- Mo(NH2)(HI)I2 adsorbed on Mo/N-terminated β-Mo2N(001): rev-vdW-DF2 (remark: close to its periodic image, so may depend on the cell's size; some starts fell apart, so it may be short-lived) shortest bond from adsorbate Mo to surface N 2.17 Å, shortest bond from adsorbate Mo to surface Mo 2.27 Å, shortest bond from adsorbate I to surface Mo 2.87 Å, shortest bond from adsorbate N to surface Mo 2.14 Å, longest Mo-I bond length within the adsorbate 3.10 Å, I-H bond length within the adsorbate 1.77 Å